## aluminium (Fm-3m, cubic), cleavage through a sheet of Hf on Al sites in the (111) plane, Hf coverage 3.63 atoms nm⁻² or 1 per 4 primitive 1×1 cells, no net cell charge, cleavage through a 2.30 Å interlayer gap
DFT (r2SCAN) results
remark: not checked against measurements
change in the rigid work of separation per Hf atom (from the pure crystal's): 0.40 eV
peak traction (in rigid separation): 14.6 GPa
relative change in the peak traction (from the pure crystal's): 7.6 %